DFT results

Cd4ZnSe5 (I-4m2) | WC | formation energy -0.55 eV per atom
TiGeSi (C2/c) | r²SCAN (remark: doubtful: it includes the strain energy of another functional's geometry) | formation energy -0.44 eV per atom
Cu4Zn2HfTiSe8 (No. 5) | revTPSS (remark: doubtful: it includes the strain energy of another functional's geometry) | formation energy -0.50 eV per atom
Si3Sn2C (No. 150) | SevenNet-l3i5 (machine-learned potential) | formation energy 0.30 eV per atom